Calculated properties

* Ag2SnTeSe2 [Cmc2_1, No. 36]: DFT-HSE06 Δn at 248 nm (HSE06 bands) 0.169, refractive index n at 248 nm from the HSE06 band structure 2.52
* Tl2Ti2O7 [C2/m, No. 12]: DD-r2SCANH with spin-orbit coupling DD-r²SCANH E_g(min. direct) − E_g(fundamental) 0.09 eV
* TaCo3Ga2 [P-3m1, No. 164]: r2SCAN+rVV10 density 11.10 g cm⁻³, energy relative to the most stable decomposition products 34 meV per atom, E_coh 5.19 eV atom⁻¹, DOS(E_F) 0.21 per eV per atom
* Ca2PbSiN4 [I-42m, No. 121]: DFT-r2SCAN modulus of rigidity 22 GPa, modulus of elasticity in tension 62 GPa
* Ag8Se [Cmmm, No. 65]: r2SCAN+rVV10 magnetization M 0.00 μB/atom
* Te2Se [P6_3mc, No. 186]: DFT-HSE06 calculated min. direct gap 0.85 eV, calculated E_g (with SOC) 0.41 eV
* rhombohedral perovskite LaCuO3: Boltzmann equation in r2SCAN+U (remark: without scattering by spins) lattice thermal conductivity anisotropy κ_max/κ_min at 300 K (r2SCAN+U, BTE) 1.33, smallest principal value of the lattice thermal conductivity tensor at 300 K from the Boltzmann transport equation with r²SCAN+U 2.82 W m⁻¹ K⁻¹, mean phonon thermal conductivity κ_ph at 300 K calculated using r2SCAN with a Hubbard U correction 3.13 W m⁻¹ K⁻¹
* alpha-SrSiO3: Boltzmann equation in r2SCAN r2SCAN BTE coherent share of κ_lat at 300 K 11.41 %, ratio of maximum to minimum directional lattice thermal conductivity at 300 K from the Boltzmann transport equation with the r2SCAN functional 1.41, minimum principal component of κ_ph(300 K) from the BTE at the r²SCAN level 2.63 W m⁻¹ K⁻¹, average phonon linewidth-to-frequency ratio at 300 K from the Boltzmann transport equation with r2SCAN 2.23 %, directionally averaged lattice thermal conductivity κ_L at 300 K from the r2SCAN phonon BTE 2.99 W m⁻¹ K⁻¹, r2SCAN orientationally averaged lattice thermal conductivity κ_lat for 20 nm grains at 300 K 1.49 W m⁻¹ K⁻¹
* Hf3ZrN [Cm, No. 8], (111) slab: DFT-r2SCAN surface energy σ 2.13 J/m²
* MgCd2ZnO4 [Imma, No. 74]: DFT-r2SCAN lattice thermal conductivity along the most conductive direction at 300 K (BTE, r2SCAN) 5.31 W m⁻¹ K⁻¹
* YZnAsO [P4/nmm, No. 129]: r2SCAN+rVV10 lattice thermal conductivity κ_a at 300 K from r2SCAN BTE calculations 7.03 W m⁻¹ K⁻¹, κ_lat,b (300 K, BTE, r2SCAN) 7.03 W m⁻¹ K⁻¹, r2SCAN BTE lattice thermal conductivity along c at 300 K 3.44 W m⁻¹ K⁻¹, phonon MFP at 50% of cumulative κ_L at 300 K from the Boltzmann transport equation with r2SCAN 16.1 nm, directionally averaged lattice thermal conductivity κ_l at 300 K for a monoisotopic composition (Peierls–Boltzmann equation, r2SCAN) 5.87 W m⁻¹ K⁻¹, τ_4ph⁻¹/τ_tot⁻¹ for heat-carrying modes (r2SCAN-BTE, T = 300 K) 6.9 %
* CaTiF5 [C2/c, No. 15]: DFT-HSE06 (remark: without scattering by spins) HSE06 lattice thermal conductivity in the a direction at 300 K from the phonon BTE 4.03 W m⁻¹ K⁻¹, HSE06 phonon thermal conductivity in the b direction at 300 K from Boltzmann transport theory 2.36 W m⁻¹ K⁻¹, c-axis κ_l at T = 300 K obtained by solving the BTE at the HSE06 level 2.91 W m⁻¹ K⁻¹, orientation-averaged phonon thermal conductivity at 300 K excluding phonon-isotope scattering (BTE with the HSE06 hybrid functional) 3.17 W m⁻¹ K⁻¹, κ_L along the highest-κ_L direction (BTE, HSE06, 300 K) 4.22 W m⁻¹ K⁻¹